rMGGAC run on Sn2Se3 [#167], (10-11) surface plane, 8.7 Å slab (remark: doubtful: the run may have ended in a false, metastable or unconverged electronic or spin state) finished: density of states within about 0.2 eV of the Fermi level = 0.477 states/eV per atom
LDA+SOC run on RhNbSe2Te2 [Pm] finished: density of states within about 0.2 eV of the Fermi level = 0.200 states/eV per atom
HISS run on Rh3Sn4, (100) film, about 12 Å thick (remark: doubtful) finished: density of states within about 0.2 eV of the Fermi level = 0.319 states/eV per atom
rev-vdW-DF2 run on BaGa3Al [#107], (100) surface plane, 11.4 Å slab (remark: doubtful) finished: density of states within about 0.2 eV of the Fermi level = 0.494 states/eV per atom
DFT-PBEsol run on SrRhNiSb2 [#129], (100) surface plane, 4.5 Å slab finished: density of states within about 0.2 eV of the Fermi level = 0.846 states/eV per atom
EV93 run on SrY4Rh5 [#123], (110) surface plane, 9.6 Å slab (remark: doubtful) finished: density of states within about 0.2 eV of the Fermi level = 0.653 states/eV per atom
WC run on Ti3W2Zn [#123], (110) surface plane, 6.7 Å slab finished: density of states within about 0.2 eV of the Fermi level = 1.305 states/eV per atom
DFT-HSE06 run on Ti4SnC2Se [#187] finished: density of states within about 0.2 eV of the Fermi level = 0.349 states/eV per atom
TM run on TaWN [P3m1], (11-20) surface, 7.6 Å film finished: density of states within about 0.2 eV of the Fermi level = 0.638 states/eV per atom
vdW-DF2 run on Hf3Zn2 [#123], (110) surface plane, 9.1 Å slab finished: density of states within about 0.2 eV of the Fermi level = 0.993 states/eV per atom
DFT-HSE06 run on Sc3Ru3BP2 [#189], (10-10) surface plane, 5.6 Å slab finished: density of states within about 0.2 eV of the Fermi level = 0.451 states/eV per atom
HSE12 run on YRh2Zn2 [#127], (100) surface plane, 7.2 Å slab finished: density of states within about 0.2 eV of the Fermi level = 0.340 states/eV per atom
DFT-r2SCAN run on La4AgIn [#123] finished: density of states within about 0.2 eV of the Fermi level = 1.169 states/eV per atom
DFT-HSE06 run on Ru2Co3 [#71], (110) surface plane, 8.4 Å slab (remark: doubtful: the cells may be in different spin or electronic states, so their differences needn't come from the stated change) finished: density of states within about 0.2 eV of the Fermi level = 0.398 states/eV per atom, spin polarisation near the Fermi level = 2.45 %, largest spin moment on one atom = 2.205 μB
v2-sregTM run on Mg3Y3PdCu2 [#189], (10-10) surface plane, 6.4 Å slab finished: density of states within about 0.2 eV of the Fermi level = 0.865 states/eV per atom
r2SCAN+SOC run on CaCu2As2 [#129], (100) surface plane, 4.1 Å slab finished: density of states within about 0.2 eV of the Fermi level = 0.466 states/eV per atom